Computed values

We ran r2SCAN+rVV10 shifted to the HSE06 gap on triclinic C17H12BrF5N2 [P1, #1] and found that its refractive index at 589 nm in a direction 19° from the b axis is 1.60, its principal index of refraction at λ = 589 nm with vibration direction 13° from c is 1.83 and its refractive index at 589 nm for light polarized at 26° to a is 1.87.
We ran r2SCAN+U+rVV10 shifted to the HSE06 gap on BaHgMnBr4 [P21/m] and found that its index of refraction for b-polarized light (589 nm) is 1.97, its refractive index nearly perpendicular to (100) at a wavelength of 589 nm is 2.00 and its principal index of refraction at λ = 589 nm with vibration direction 5° from c is 2.11.